Simulation summary

transition-state theory on r²SCAN+rVV10 gives the reaction N-H* + HfCp(NMe2)3 → N-Hf(C5H5)(NMe2)2* + HNMe2 (HfCp(NMe2)3 = (cyclopentadienyl)tris(dimethylamido)hafnium) at a full inhibitor layer of 2,2,6,6-tetramethyl-3,5-heptanedione (enol) (bound by Hthd + NH2* → C11H19O2* + NH3; 1.7 per nm²) on amorphous Si$_{3}$N$_{4}$ film surface with NH$_{2}$ and NH site densities of 4.3 and 4.3 nm⁻², respectively (in-plane cell area 1.16 nm², pressure of the gas 10 Pa) (remark: not checked against measurements; from a constrained structure, not a true saddle; its edge-sharing tetrahedra may be unusually reactive; one patch of a glass that a learned potential made; the slab has a lower form; with estimated vibrations) an Arrhenius activation energy referenced to the adsorbed state at 250 °C of 7.17 eV, a log₁₀ of the Arrhenius prefactor for the surface reaction starting from the adsorbed state, in s⁻¹, at 250 °C of 11.0, a log10 k$_{fwd}$ (k$_{fwd}$ in s⁻¹, adsorbed reactant) at 250 °C of -58.0 and a log10 of the reactive uptake coefficient at 250 °C of -71.1. transition-state theory on rev-vdW-DF2//r²SCAN+rVV10 gives the reaction [C6H13S]* + MoO2Cl2 → Cl* + [C6H13S]MoO2Cl at a full inhibitor layer of hexanethiol (bound by HexSH → C6H13S* + ½ H2; 5.6 per nm²) on bare TiN(100) (1.78 nm² cell, gas at 10 Pa) (remark: not checked against measurements; from a constrained structure, not a true saddle; its electronic state is in doubt; the top may be a constrained point on the way into the layer; with estimated vibrations) an Arrhenius activation energy referenced to the adsorbed state at 400 °C of 2.08 eV and a log10 k$_{fwd}$ (k$_{fwd}$ in s⁻¹, adsorbed reactant) at 400 °C of -3.6. transition-state theory on HSE06-D3(BJ)//r²SCAN+rVV10 gives the reaction [C4H9S]* + Ru(tmm)(CO)3 → [C4H9S]Ru(tmm)(CO)2* + CO (Ru(tmm)(CO)3 = tricarbonyl(trimethylenemethane)ruthenium) at a full inhibitor layer of butanethiol (bound by BuSH + OH* → C4H9S* + H2O; 3.3 per nm²) on amorphous HfO$_{2}$ film surface with an areal OH density of 6.7/nm² (in-plane cell area 1.19 nm², pressure of the gas 10 Pa) (remark: not checked against measurements; an unconfirmed saddle; one patch of a glass that a learned potential made; with estimated vibrations) an Arrhenius activation energy referenced to the adsorbed state at 250 °C of 1.72 eV, a log10 k$_{fwd}$ (k$_{fwd}$ in s⁻¹, adsorbed reactant) at 250 °C of -2.8, a decadic logarithm of the reverse reaction rate constant, k in s⁻¹, at 250 °C of 4.5 and a log10 of the reactive uptake coefficient at 250 °C of -14.7. transition-state theory on r²SCAN+rVV10 gives the reaction [C4H10N]* + Hf(NMe2)4 → NMe2* + [C4H10N]Hf(NMe2)3 (Hf(NMe2)4 = tetrakis(dimethylamido)hafnium) at a full inhibitor layer of butylamine (bound by BuNH2 → C4H10N* + ½ H2; 6.1 per nm²) on bare Cu(111) (1.48 nm² cell, gas at 10 Pa) (remark: not checked against measurements; a surface atom is drawn up, over an unknown barrier; an inhibitor lifts off the surface, over an unknown barrier; from a constrained structure, not a true saddle; includes a rearrangement of the surface; the top may be a constrained point on the way into the layer; with estimated vibrations) an Arrhenius activation energy referenced to the adsorbed state at 250 °C of 3.41 eV, a log₁₀ of the Arrhenius prefactor for the surface reaction starting from the adsorbed state, in s⁻¹, at 250 °C of 9.9, a log10 k$_{fwd}$ (k$_{fwd}$ in s⁻¹, adsorbed reactant) at 250 °C of -22.9 and a log10 of the reactive uptake coefficient at 250 °C of -38.5.